Computed values

[r2SCAN (VASP, on a learned potential's structure, cutoff ev: 450, mesh ang: 32)] a Σ17(530) grain boundary in Cu with S for its tight atom: mean segregation energy ΔE_seg per point defect = -1.09 eV, grain boundary energy per unit area = 0.49 J m⁻²